Simulation summary

Nb3V2Tl intermetallic (Cmmm, No. 65) by r2SCAN → mean distance from Nb to its 2 nearest neighbours 2.648 Å